Simulation summary

compound; space group; system; theory; remark; (+1/0) CTL above the VBM [eV]; donor ionization energy (+1/0) [eV]
zinc-blende InP; F-43m; N on P's site next to Si on In's site; hybrid DFT (HSE06); at or just beyond a band edge in HSE06; 1.41; -0.06